| Crystal | Space group | Case | Functional | Remark | Result |
|---|---|---|---|---|---|
| wurtzite AlN | - | hafnium–carbon complex (Hf_Al–C_N), charge +1, spin 1/2, about C3v symmetry, nucleus: N with 4 Al at 1.90 to 1.95 Å, 5.09 Å from the atom with the most spin | hybrid DFT (HSE06) | - | ¹⁴N isotropic hyperfine coupling constant 0.47 MHz; ¹⁴N dipolar HFCC A_dip (A∥ = A_iso + 2A_dip) 0.47 MHz; ¹⁴N quadrupole coupling constant e²qQ/h 0.49 MHz; nuclear quadrupole coupling asymmetry η 0.00; integrated spin magnetization in the atom's Voronoi volume 0.008 electrons; local p-channel spin population (PAW-sphere projection) 0.006 electrons |
| zinc-blende InP | F-43m | Sb on In's site, in its lowest form at each charge | hybrid DFT (HSE06) | - | V_rel (q = +1, EF = VBM) 8.4 Å3; relaxation volume for q = +1, EF at the CBM 22.5 Å3; ∂E^f/∂ε_biax, (001) plane, tensile ε > 0, q = +1, EF = VBM -34 meV/%; slope of defect formation energy vs. tensile strain, uniaxial stress along [110], charge +1, Fermi level at the valence band edge -17 meV/% |
| hafnon (HfSiO₄) | - | vacancy–lanthanum complex (Va_O–La_Hf), charge -2, spin 1/2, about Cs symmetry, nucleus: Hf with 7 O at 2.10 to 2.28 Å, with the most spin | PBEsol on HSE06 geometries | - | integrated spin magnetization in the atom's Voronoi volume 0.336 electrons |
| hydroxylated monoclinic HfO₂(1̄11) surface (2.3 terminal OH/nm², 2.3 bridging OH/nm²) | - | O atom (in C11H19O2; bonded to C, and to Hf of the surface; accepting an H bond from O; one of 2 alike) of reacted 2,2,6,6-tetramethyl-3,5-heptanedione (enol) (split into C11H19O2 (on Hf) and H (on O)), adsorbed at a surface density of 0.57 × 10¹⁴ per cm² | HSE06 ΔSCF on r2SCAN+rVV10 geometries | not checked against measurements; other products may be lower | core-level O 1s binding-energy shift (relative to O bonded to C in gaseous Hthd) -0.35 eV |
| wurtzite GaN | P6₃mc | scandium–lithium complex (Sc_Ga–Li_Ga), charge -2, Cs symmetry, local vibrational mode: the 2nd highest of 9, mostly of atoms other than the defect's Li | DFT (r2SCAN) | may lie within the host's longitudinal optical band | harmonic frequency 760 1/cm; ν̃_harm (¹⁴N → ¹⁵N at an N 2.03 Å from the defect Li) 753 1/cm |
| α-cristobalite SiO₂(101) with a trimethylsiloxy grafting density of 2.4 nm⁻² and 2.4 OH groups per nm² | - | band of the rock of CH3 bonded to Si (mixed with the antisymmetric Si-C stretch of CH3 bonded to Si; the 3rd highest in wavenumber of 3 such; one mode per cell) at the reacting site after the step O-H* + HfCl4 → O-HfCl3* + HCl, supercell cross-section 1.6 nm² | DFT-PBEsol | such values missed their lab check in r2SCAN+rVV10; one of several forms of this termination; the product may have lower forms | harmonic vibrational frequency 688 1/cm |
| the aqueous cleavage of the Sc-N bond of ScCl2(H2O)-NHSc(OH)2(H2O) (a cluster model of ScN) by H3PO4 | - | 3 further explicit waters, etchant at 1 mol/L, a path on which the metal first binds the new group | PBE0-D3(BJ)/SMD//B3LYP-D4 | this method missed its lab check; no saddle was found, so a constrained structure stands in for it; includes the metal's uptake of water; the metal may hold too few waters; forms with a further bridge, which can be much lower, were left out | Gibbs energy at 25 °C of the second transition state, where the scandium–nitrogen bond breaks, referenced to infinitely separated reactants -76.2 kJ/mol |
| reaction SiH3Cl* → SiH3* + Cl* on Si-terminated PtSi(011) (axes b < a < c) precovered with 6.3 Cl per nm² | - | cell cross-section 1.58 nm^2 | RPBE//rev-vdW-DF2 | the layer rearranges into a higher form than its reference, and a lower one may exist; the surface itself rearranges | transition-state energy relative to the separately adsorbed products 1.47 eV |
| amorphous InGaZnO4 with 6.9 OH per nm² | - | band of the antisymmetric deformation of CH3 bonded to Al (2 modes per cell) at the reacting site after the step O-H* + O-AlMe2* → (O)2AlMe* + CH4 (earlier: AlMe3 monomer binds at O-H and loses Me as CH4), 1.2 nm² cell | rev-vdW-DF2 | such values missed their lab check in r2SCAN+rVV10; one small patch, and a learned potential made the glass; the product may have lower forms | harmonic vibrational frequency (intensity-weighted average) 1397 1/cm |
| glassy La₂Si₂O₇ | - | reaction Si-O + H2S → Si-SH + H-O of one molecule with one Si-O bond, at one typical bond | rev-vdW-DF2 on r2SCAN+rVV10 geometries | barely checked against measurements; a learned potential made the glass; probably about 0.2 eV too low, to judge by coupled cluster on molecules; the search is unsure in glasses with a metal; many such bonds gave no path; a higher saddle may lie on the way | TS energy (relative to the isolated molecule and bare glass) 2.41 eV |
| gaseous CoCp(CO)(N2) | - | name: carbonyl(cyclopentadienyl)(dinitrogen)cobalt | PBE0-D3(BJ)//ωB97X-D3(BJ) | not checked against measurements; another form is lower in this method | VDE (fragmented anion, loosely held together) 1.30 eV |
| additional iron atom in the amorphous HfO₂ matrix | - | q = 0, ensemble mean over amorphous models, lowest-energy site in each | DD-PBE0 on r2SCAN geometries | not checked against measurements; a learned potential made the glass; charge or spin leaves the guest in some cells; the glass settled further in some cells; this method may prefer other sites | E_sol (ref. free Fe atom) -1.35 eV |
| magnesium and silicon co-doped AlN, hexagonal BN-like polymorph with planarity enforced, 16.7% and 16.7% of cation sites respectively | - | on a wurtzite-phase (0001) template at +1% epitaxial strain, single quasirandom Al₃₂Mg₈Si₈N₄₈ supercell | DFT (r2SCAN) | not checked against measurements | lattice parameter a 3.151 Å; lattice parameter c 4.388 Å |
| h-BN | P63/mmc | Al on B's site next to N on B's site, at the measured lattice, charge +1, spin 1/2, about C1 symmetry, nucleus: N with 1 N at 1.40 Å and 2 B at 1.47 to 1.52 Å, 1.4 Å from the atom with the most spin | PBEsol on HSE06 geometries | - | ¹⁴N isotropic hyperfine coupling constant -0.84 MHz; ¹⁴N dipolar HFCC A_dip (A∥ = A_iso + 2A_dip) 5.10 MHz; ¹⁴N quadrupole coupling constant e²qQ/h 5.28 MHz; integrated spin magnetization in the atom's Voronoi volume 0.090 electrons |
| BiSbTe₃ | P2/m | oxygen atom occupying a tellurium lattice site, ordered alloy, site 2n, 1 × Sb + 2 × Bi at ⟨d⟩ = 3.04 Å, μi = μi(elemental) for every species | r2SCAN+rVV10 with HSE06 band edges | an unsure finite-size correction; a lower state may be missing; not checked against measurements | formation energy with the Fermi level at midgap -0.69 eV; favored charge state for the Fermi level at the gap center 0.00 e |
| cubic BAs | F-43m | Ar migration by the interstitial mechanism, path: the lowest for long-range travel, charge 0 | DFT-PBEsol | not checked against measurements | migration barrier Em 1.77 eV; pressure derivative of the migration barrier, dE_m/dP 4.4 Å3; strain derivative of the migration barrier for biaxial strain in the (001) plane (tensile positive), minimum over orientations -77 meV/%; rate of change of the diffusion barrier with equibiaxial tensile strain in the (001) plane, highest value over orientations -17 meV/%; smallest signed change in migration barrier per unit tensile strain over all orientations, uniaxial stress along [110] -116 meV/%; upper limit over orientations of the slope of hopping barrier versus tensile strain, uniaxial loading along [110] 42 meV/% |
| gaseous InF2(NH2) | - | name: amidodifluoroindium | binary-encounter-Bethe (BEB) theory on Hartree-Fock orbitals with an ωB97M-V threshold | this method missed its lab check | maximum total electron ionization cross section σ_max 7.78 Å² |
| In-Ga-Zn oxide (amorphous, 3:1:2 metal atomic ratio) | - | H on metal at an O vacancy holding two H (charge +2) | DFT (r2SCAN) | such values missed their lab check, which had only other elements; a learned potential made the glass; some sites include a lasting rearrangement of the glass | unsigned quadrupolar coupling C_Q of the ²H nucleus, average of 7 sites 0.047 MHz; lowest absolute value of C_Q(²H) across 7 sites 0.028 MHz; unsigned quadrupolar coupling C_Q of the ²H nucleus, greatest value among 7 sites 0.069 MHz; 1σ scatter of absolute ²H C_Q values over 7 sites 0.015 MHz |
| CuAu-type In₀.₅Ga₀.₅As | - | vacancy–tin complex (Va_In–Sn_In), q = -2, mostly random alloy modeled by alternating In/Ga (001) layers | DFT (r2SCAN) | - | average Bader charge of 2 In atoms 4.5 Å from the defect center 0.68 e; net atomic charge from Bader analysis for one As atom 4.5 Å from the center of the defect -0.69 e; average Bader charge of 4 Ga atoms 5.3 Å from the defect center 0.64 e; net atomic charge from Bader analysis for one In atom 6.0 Å from the center of the defect 0.68 e |
| Rh(CH₂CHCH₂)₃* dissociation to Rh(CH₂CHCH₂)₂(CH₂CHCH)* + H* on CO/Rh(211) with 7.3 CO species/nm² | - | cell cross-section 1.78 nm^2 | harmonic transition-state theory on optB88-vdW//rev-vdW-DF2 | the same calculation in rev-vdW-DF2 missed its lab check on clean surfaces' barriers; the barrier may be too high, as the path starts above the reactants' lowest state; any barrier to entering the layer is left out; may be too fast, as any rise to the separated fragments isn't counted | base-10 logarithm of the reaction probability per incident gas molecule at 300 °C, if not blocked by the layer 0.0 |
| Ta(NtBu)(NEt2)3 adsorbed on fluorinated bixbyite In2O3(111), with 3.4 bridging F per nm² | - | adsorbed as the whole molecule, 0.56 per square nanometre | RPBE-D3//r2SCAN+rVV10 | not checked against measurements; a bond of the surface opens | electronic adsorption energy ΔE_ads, exothermic negative -0.96 eV |
| phosphorus outdiffusion at the palladium (100) surface | - | P coverage 1.6 nm⁻², lowest-energy subsurface site (depth ≤ 2.15 Å) → lowest-energy adsorption site | rev-vdW-DF2 | not checked against measurements; a host atom moved far off its site; metastable, as a structure with a displaced host atom lies lower; the highest saddle was missed, so the barrier is only a lower bound; a lower minimum on the inner side makes the barrier from there higher; the saddle leads to a state with a displaced host atom | pre-exponential factor k0 of the rate coefficient at 300 °C 6.4e+12 s⁻¹ |
| SiH₃CH₃(ads) → CH₃(ads) + SiH₃(ads) on Si-terminated MoSi₂(112) (tetragonal phase) precovered with 12.1×10¹⁴ O atoms/cm² | - | cell cross-section 1.24 nm^2 | harmonic transition-state theory on RPBE//rev-vdW-DF2 | the surface itself rearranges; the layer has a lower arrangement that the search missed; may include a further rebuilding of the surface; only an estimate, as no saddle converged | log10 kf(200 °C) in s⁻¹ -8.4; log10 kf(300 °C) in s⁻¹ -5.1; log10 kf(400 °C) in s⁻¹ -2.8 |
| bare (111)-oriented platinum surface | - | C atom (in C4H10AlO; bonded to 3 H and Al) of the adsorbed product of the step AlMe2(OiPr) → AlMe(OiPr)* + Me*, adsorbed at a surface density of 0.94 × 10¹⁴ per cm² | RPBE ΔSCF on r2SCAN+rVV10 geometries | not checked against measurements; the program warned about the relaxation's electronic state; the product may have lower forms | ΔBE (C 1s, adsorbate-free surface WF added) vs. C bonded to 3 H and Al in the gas-phase DMAI monomer, AlMe2(OiPr) -1.02 eV |
| clean (110)-oriented tungsten surface | - | one impact of a neutral 50 eV Ar atom, projectile launched 55° from the normal, aimed to miss one top-layer tungsten atom by 1.28 Å and another by 1.59 Å, 0 K substrate, depths taken from the highest host atom, negative above it | r2SCAN molecular dynamics | one trajectory, not a mean | projectile's kinetic energy 102.4 fs into the simulation 44.99 eV |
| In-Ga-Zn oxide (amorphous, 4:2:3 metal atomic ratio) | - | O vacancy holding one H (charge 0; as H on metal; the missing O was bonded to 2 In and 1 Zn; nearest metals Zn at 1.8 Å, In at 1.8 Å, In at 3.3 Å, Ga at 3.5 Å and In at 3.5 Å) | hybrid DFT (HSE06) | not checked against measurements; a learned potential made the glass; it may ionize in a larger cell | E(q) − [E(q+1) + E(q−1)]/2 (positive means charge state q is never stable) 0.89 eV |
| glassy SnO₂ | - | one Ne atom, most stable site in a single supercell, center 1.49 Å from the nearest unperturbed host atom, shortest guest–host distance d(Ne–O) = 2.38 Å, static | r2SCAN+rVV10 | a learned potential made the glass; bonds of the glass change | Ne Bader charge -0.05 e; largest shift in position of a host atom 0.93 Å; energy cost of deforming the glass 0.18 eV; residual strain energy after gas removal 0.04 eV |
| a shorted capacitor of wurtzite Al0.67Sc0.33N (0001) between Mo(110) electrodes | - | 8 cation planes thick, ordered alloy with zigzag chains of the rarer cation, bcc Mo strained to fit the film, single domain, with 1/3 O added for each outermost cation at its top interface, polarized toward the top interface, planes counted from the interface that the polarization points away from | r2SCAN+rVV10 | not checked against measurements; an interface reacted | out-of-plane component of the cation–anion relative polar displacement for cation layer 7 0.51 Å; out-of-plane component of the cation–anion relative polar displacement for cation layer 8 0.34 Å |
| amorphous In-Ga oxide (In:Ga = 1:5) | - | O atom (neighbours Ga at 1.89 Å (which has 5 O), Ga at 1.93 Å (5 O), In at 2.05 Å (5 O)), defect-free, quenched sample 3, rearranged to a lower form, 1 eV broadening, energy scale calibrated to ZnO's measured peak | r2SCAN with a full core hole | not checked against measurements; a learned potential made the glass | cross section at the 1st of 3 maxima in the O K-edge NEXAFS spectrum 1.14 Mb; O K-edge XAS peak cross-section (peak 2 of 3) 0.96 Mb; oxygen K-edge X-ray absorption cross section at peak 3 of 3 0.66 Mb |
| B3 AlAs | - | carbon atom occupying an arsenic lattice site, -1 charge state, Td symmetry | RPBE at r2SCAN's lattice | - | ⟨d(C–Al)⟩ (defect C, 4 neighbors, 64-site cell, 1 k-point) 2.023 Å |
| amorphous In-Ga oxide (In:Ga = 3:1) | - | In atom (bonded to 5 O; 3.41 Å from the defect) at interstitial H (charge -1; as a hydroxyl; nearest metals Ga at 2.3 Å, In at 2.4 Å, Ga at 2.6 Å, In at 2.6 Å and In at 3.4 Å) | DFT (r2SCAN) | such values missed their lab check, which had only other elements; a learned potential made the glass; it may ionize in a larger cell; metals trap two of the electrons, and in HSE06 such forms are almost never as stable as charge +1 | C_Q(¹¹⁵In) -290 MHz; asymmetry parameter of the nuclear quadrupole interaction 0.77 |
| thermal atomic layer deposition of Ni on Ni(111) using NiCl₂, O₂ and CH₃OH, pulsed in that order | - | doses: 10 Pa for 2 s then 100 Pa for 10 s then 100 Pa for 10 s, with 5 s purges | a mean-field microkinetic model on rev-vdW-DF2 (worse than guessing on published processes) | this model missed its lab check; growth may be false or begin too cold, as the functionals may put it too far downhill; may miss an oxide, with no Hubbard U; saturation is unsure, as dense layers rebuild the surface; no growth of Ni, with solid NiO favoured; growth may be false, as a reactant would probably just condense | net Ni growth per cycle at 100 °C 0.00 atoms/nm²; net Ni growth per cycle at 200 °C 0.00 atoms/nm² |